First-principles data

Ti8AgAuIn6 (space group I4/mmm) | MACE-MPA-0 (machine-learned potential) | formation energy per atom -0.16 eV atom⁻¹
trigonal Ge5 Se5 Sn1 Te1 (space group P3m1) | PBEsol | formation energy per atom -0.25 eV atom⁻¹